Simulation summary

trirutile LiFe2F6 (P4_2nm) was studied in r2SCAN+U, where its calculated band gap after complete Li removal equals 4.02 eV.